Compound; Symmetry; Case; Functional; Remark; Result
h-BN; P63/mmc, #194; C(B)–Vac(B) complex, at the measured lattice, charge -2, atom: N with 1 C at 1.28 Å and 1 B at 1.41 Å, 1.3 Å from the defect; r2SCAN ΔSCF; such values missed their lab check; "ΔEB(N 1s) relative to the perfect crystal -2.89 eV; initial-state N 1s binding-energy shift with respect to the pristine crystal -2.75 eV; final-state relaxation contribution to the N 1s BE shift from the perfect-lattice value -0.14 eV"
polar orthorhombic Hf0.5Zr0.5O2 (space group Pca2_1) with 3.12% of the cations replaced by Mg and 3.12% by W; -; stress-free, one quasi-random Hf15Zr15MgWO64 cell, uniform polarization reversal with oxygen crossing the cation planes, through Pbcm; HSE06 on r2SCAN+rVV10 geometries; -; calculated band gap Eg (at the transition state) 3.7 eV
hexagonal vanadium silicide (VSi2); P6222, #180; C40 structure, in shear on (11-21) along [-12-1-3], other stresses relaxed; GGA-PBEsol; the same calculation in r2SCAN missed its lab check; theoretical shear strength at the first true-stress peak 22.5 GPa
CHCHCCHC on the (001) face of Al/Cu-terminated η2-CuAl in the b < c < a setting; -; -; rev-vdW-DF2; -; "shortest interfacial C–Al bond, adsorbate C to surface Al 1.98 Å; shortest interfacial C–Cu bond, adsorbate C to surface Cu 2.07 Å; maximum C–C bond distance in the adsorbate 1.44 Å; maximum C–H bond distance in the adsorbate 1.11 Å"
cubic gallium antimonide (GaSb); F-43m, #216; in biaxial tension in (100), equal strains in the plane, free along its normal; r²SCAN; -; "length of the most stretched Ga–Sb bond at 0% biaxial strain 2.657 Å; length of the most stretched Ga–Sb bond at 0.8% biaxial strain 2.665 Å; length of the most stretched Ga–Sb bond at 2% biaxial strain 2.677 Å; length of the most stretched Ga–Sb bond at 4% biaxial strain 2.698 Å; length of the most stretched Ga–Sb bond at 6% biaxial strain 2.719 Å; length of the most stretched Ga–Sb bond at 8% biaxial strain 2.741 Å"
reaction MoCp(CO)2(NO)(g) + 4 H2(g) → Mo(s) + HCN(g) + 3 CO(g) + 3 CH4(g); -; -; rev-vdW-DF2; this method missed its lab check, putting depositions too far uphill; "ΔE_elec of reaction -0.31 eV; Gibbs reaction energy at 200 °C, all gases at 1 bar each -1.76 eV; Gibbs reaction energy at 300 °C, all gases at 1 bar each -2.14 eV; Gibbs reaction energy at 400 °C, all gases at 1 bar each -2.49 eV"
zb-AlN:Li,V with Li on 8.33% and V on 8.33% of cation sites; -; stress-free, one quasi-random Al40Li4V4N48 cell; HSE06 on r2SCAN+rVV10 geometries; "this method missed its lab check; an electronic state is unsure; a structure has almost no gap, so the k-mesh may be too coarse"; calculated band gap Eg (counting any defect levels) 0.8 eV
cubic nickel silicide (NiSi2); Fm-3m, #225; Ag(Si) center; optB86b-vdW on r2SCAN geometries; not checked against measurements; defect formation energy of dissolved Ag, chemical potentials fixed by bulk Ag and bulk Si 0.37 eV
amorphous indium gallium oxide with an atomic In:Ga ratio of 2:1; -; "O atom (bonded to 2 In and 1 Ga; 3.93 Å from the defect) at interstitial H (charge -1; as a hydroxyl; nearest metals In at 2.1 Å, In at 2.4 Å, In at 2.4 Å, In at 2.7 Å and In at 2.8 Å)"; LAK on r2SCAN geometries; "such values missed their lab check; a learned potential made the glass; the structure isn't a minimum in HSE06; it may ionize in a larger cell; metals trap two of the electrons, and in HSE06 such forms are almost never as stable as charge +1"; nuclear quadrupole coupling constant C_Q of ¹⁷O 3.99 MHz
the gas-phase protolysis Pt(OH)F5 + H2O → Pt(OH)2F4 + HF; -; -; ωB97X-D3(BJ); -; "TS entropy for step 2 of 2 at 298 K and 1 bar relative to the separated reactants, triplet path -125.3 J/(mol K); change in zero-point energy from the separated reactants to the transition state of step 2 in the 2-step triplet path -0.2 kJ mol⁻¹"
hafnon (HfSiO4); -; Al(Si)–P(Si) complex, charge -1, spin 1/2, about C1 symmetry, nucleus: O with 1 P at 1.60 Å and 2 Hf at 2.20 to 2.33 Å, 1.6 Å from the atom with the most spin; r2SCAN on HSE06 geometries; "this charge is never the stable one; in a test radical the isotropic part was over 25% off the all-electron value"; "isotropic ¹⁷O hyperfine constant A_iso -24.1 MHz; electron–nuclear dipolar coupling constant T for ¹⁷O (A∥ = A_iso + 2T) -4.38 MHz"
Q³ α-cristobalite SiO2(101) surface (4.9 SiOH nm⁻²); -; "loss peak (mostly the O-H stretch of weakly hydrogen-bonded OH bonded to Si; the higher in wavenumber of 2 such) in the infrared difference spectrum (after less before, reacting groups only, field normal to the surface, 20 cm-1 line width) of the step O-HfBr3* + H → O-HfBr2* + HBr (earlier: HfBr4 binds at O-H and loses Br as HBr), 1.6 nm² cell"; r2SCAN+rVV10; "not checked against measurements; the product may have lower forms"; per-cell reduction in infrared intensity IIR, from peak height as a single-line equivalent 92 km/mol
amorphous indium zinc oxide with an atomic In:Zn ratio of 2:1; -; "O atom (neighbours In at 2.06 Å (which has 5 O), In at 2.18 Å (6 O), In at 2.19 Å (5 O), In at 2.25 Å (5 O); 2.39 Å from the defect) at an O vacancy holding two H (charge 0; as two H on metals; the missing O was bonded to 4 In; nearest metals In at 1.9 Å, In at 2.1 Å, In at 2.4 Å, In at 2.6 Å and In at 3.4 Å)"; HSE06 ΔSCF on r2SCAN geometries; "not checked against measurements; a learned potential made the glass"; ΔEB(O 1s) with respect to the pristine-film O average 0.36 eV
HfO2:Y (Pca2₁, 6.25% cation-site substitution, 1.56% of O sites vacant for charge balance); -; (001) film at -2% biaxial strain, one quasi-random Hf30Y2O63 cell, uniform polarization reversal through the tetragonal structure; GGA-PBEsol; not checked against measurements; "ferroelectric switching barrier 56.7 meV per formula unit; energy of the polarization-reversed state with respect to the starting state, for a fixed dopant arrangement 18.4 meV per formula unit; c-axis spontaneous polarization, half the polarization change on switching 54.7 μC cm⁻²"
anatase TiO2; I41/amd, #141; substitutional vanadium on the Ti site, charge -1, spin 1, about C2v symmetry, nucleus: Ti with 6 O at 1.93 to 2.01 Å, 3.0 Å from the atom with the most spin, mean of 2 alike; r2SCAN on HSE06 geometries; -; net spin within the atom's Voronoi cell 0.012 electrons
amorphous In-Ga-Zn-O (In:Ga:Zn = 5:1:3); -; hydroxyl's O at interstitial H (charge +1); LAK ΔSCF on r2SCAN geometries; "a learned potential made the glass; without the cell's charged background, about 0.2 eV higher per unit of positive charge; some sites aren't minima in HSE06; some sites include a lasting rearrangement of the glass"; "avg. ΔBE(O 1s) (25 sites, vs. mean O BE of the defect-free film) 1.55 eV; lowest O 1s core-level shift among 25 sites, relative to the mean O 1s binding energy of the defect-free film 0.81 eV; O 1s binding energy minus its mean over O atoms in the defect-free film, highest of 25 sites 2.19 eV; O 1s XPS binding energy shift from the oxygen average of the defect-free film, mean of the 8 sites coordinated to 2 In and 1 Zn 1.53 eV; mean O 1s core-level binding-energy shift over the 7 sites bonded to 3 In (relative to the O mean in the defect-free film) 1.47 eV"